Computed values

Q: What does r2SCAN+rVV10 give for a gain peak (mostly the antisymmetric N-H stretch of weakly hydrogen-bonded NH2 bonded to Si) in the infrared difference spectrum (after less before, reacting groups only, field normal to the surface, 20 cm-1 line width) of the step N-H* + SiMe3(NMe2) → N-SiMe2(NMe2)* + CH4 on β-Si3N4(0001) with 6.0 NH2 and 6.0 NH per nm² (1.5 nm² cell) (remark: not checked against measurements; the product may have lower forms)?
A: The ΔIIR gained per cell (equal-height single line) is 7.7 km/mol.

Q: What does PBEsol + defect scattering theory give for Al_{Hf} in orthorhombic AlHf [Cmcm] (remark: not checked against measurements)?
A: The isotropic average of the dilute-limit defect resistivity per at.% is 31.7 μΩ cm per at.%.

Task: estimate the ωB97X-D3(BJ) result for the gas-phase oxidative addition Ru(CH2CHCH2)2 + SiH2Cl2 → RuH(CH2CHCH2)2(SiHCl2).
Answer: ΔrS(298 K, 1 bar) -183.2 J/(mol K) and ZPE correction to ΔH_rxn 11.9 kJ mol⁻¹

Task: estimate the harmonic transition-state theory on RPBE//rev-vdW-DF2 result for Al(CH3)3Cl* + Rh(CO)2* → Al(CH3)2Cl* + Rh(CH3)(CO)2* on RhAl(110) (Al/Rh termination) (remark: a pose with a barely broken bond is lower).
Answer: log10 of the forward rate constant in s⁻¹ at 200 °C, per site at unit coverages 9.3, log10 of the forward rate constant in s⁻¹ at 300 °C, per site at unit coverages 10.1 and log10 of the forward rate constant in s⁻¹ at 400 °C, per site at unit coverages 10.7

Task: estimate the vdW-DF2 result for Zr(NMe2)4 adsorbed on bare Mo(110) (coverage 0.89 per nm², intact).
Answer: shortest bond from adsorbate N to surface Mo 2.42 Å

Q: What does r²SCAN give for a Zn atom (bonded to 4 O; 2.72 Å from the defect) at an O vacancy holding one H (charge -1; as H on metal; the missing O was bonded to 1 In and 2 Zn; nearest metals Zn at 1.6 Å, Zn at 1.9 Å, In at 2.0 Å, Zn at 3.0 Å and Zn at 3.1 Å) in amorphous In-Ga-Zn oxide (In:Ga:Zn = 1:1:2) (remark: such values missed their lab check; a learned potential made the glass; it may ionize in a larger cell; metals trap two of the electrons, and in HSE06 such forms are almost never as stable as charge +1)?
A: The ⁶⁷Zn quadrupolar coupling constant C_Q is -35.2 MHz and the asymmetry parameter η of the electric field gradient tensor is 0.87.

Q: What does r²SCAN give for an In atom (neighbours O at 2.05, 2.12, 2.13, 2.15 and 2.35 Å; nearest metal In at 3.10 Å; 2.44 Å from the defect) at interstitial H (charge +1; as a hydroxyl; nearest metals In at 2.4 Å, In at 2.8 Å, Zn at 2.8 Å, In at 2.8 Å and In at 2.9 Å) in amorphous In-Ga-Zn-O (In:Ga:Zn = 3:1:1) (remark: not checked against measurements; a learned potential made the glass; without the cell's charged background, about 0.2 eV higher per unit of positive charge; with the core hole its sign may differ)?
A: The initial-state In 1s core-level binding energy shift relative to the In average in the defect-free film is 0.36 eV and the In 1s BE shift (initial state only, same atom, defective minus pristine) is 0.54 eV.

Task: estimate the PBEsol on r2SCAN+rVV10 geometries result for the Ru/o-Hf0.5Zr0.5O2/Ru stack in short circuit ((111)-oriented Pca2_1 film, (0001)-oriented metal) (6 cation planes thick, ordered alloy, hcp Ru strained to fit the film, abrupt single-domain model, polarization counted from cubic fluorite, with 1/2 O removed and 1/2 F added for each outermost cation at its top interface, at the bottom electrode) (remark: the same calculation in r2SCAN+rVV10 missed its lab check; includes any change in the interface's bonding).
Answer: change in electron Schottky barrier height on polarization reversal (P away from minus toward the electrode) -0.24 eV

Task: estimate the r²SCAN result for S on O's site next to interstitial H in α-quartz SiO2 [P3221] (charge +1, C1 symmetry, local vibrational mode: the 2nd highest of 2, a bend or wag of H across its bond to S, in a phonon gap) (remark: its lab check passed, but had no case like this; may lie within the host's longitudinal optical band).
Answer: harmonic frequency 883 cm-1

Task: estimate the LDA result for Ca-doped SrTiO3 perovskite (7 Ca replacing Sr per 8 f.u.) (one quasi-random cell, stress-free, space group Pm, pseudocubic axes a ≤ b ≤ c, single domain at 0 K and fixed strain) (remark: the same calculation in r2SCAN+rVV10 missed its lab check; functionals disagree on how polar it is; the cell is polar, so this may be a frozen ferroelectric's response; omits the quantum motion that keeps real SrTiO3 non-polar).
Answer: large-signal εr (E ∥ b, ±1 MV/cm) 162, polarization change ΔP along b under a field of 1 MV/cm applied in the stiffer sense 13.73 μC/cm2, energy stored per unit volume in a 1 MV/cm field along the stiffer of the ±b directions 5.58 J/cm³, induced polarisation along the b axis at 1 MV/cm (softer polarity) 14.85 μC/cm2 and stored energy density at 1 MV/cm along the b axis for the softer field polarity 6.07 J/cm³

Task: estimate the transition-state theory on ωB97M-V//r2SCAN+rVV10 with a CCSD(T) cluster correction result for the reaction SiH4(g) + H* → SiH3* + H2(g) (exchange with a surface group; the molecule's Si atom gives one of its own H atoms to the leaving group, and takes the surface's) at a surface Ge atom on H-covered Ge(110) (1.36 nm² cell) (remark: not checked against measurements; a lower path may exist).
Answer: base-10 logarithm of the per-site rate (s⁻¹, per free site) of barrier crossing from the gas at 1 Torr and 300 °C -15.2, base-10 logarithm of the per-site rate (s⁻¹, per free site) of barrier crossing from the gas at 1 Torr and 400 °C -12.1 and base-10 logarithm of the per-site rate (s⁻¹, per free site) of barrier crossing from the gas at 1 Torr and 500 °C -9.7

Q: What does ωB97M-V//ωB97X-D3(BJ) give for gaseous SnCl3(SMe) (name: trichloro(methanethiolato)tin)?
A: The energy of the relaxed cation relative to the cation at the neutral geometry is -0.46 eV and the energy change on structural relaxation of the anion after vertical electron attachment is -1.25 eV.